{"formula": "bare TiN(100) versus amorphous SiO2 with 4.1 OH per nm²", "case": "initial uptake of MoOCl4 after the inhibitor acetic acid (100 Pa; a layer with a one-molecule gap in each cell wherever it stays), precursor at 10 Pa", "xc": "transition-state theory on r²SCAN+rVV10 (no better than guessing on published processes)", "remark": "this method missed its lab check on sticking probabilities; first steps on ideal surfaces, not a film's selectivity; one patch of a glass that a learned potential made; the slab has a lower form; this approach missed its lab check on selectivity; uptake on TiN(100) is rough", "lg of the uptake rate on TiN(100) relative to that on SiO₂, at 250 °C": 6.2}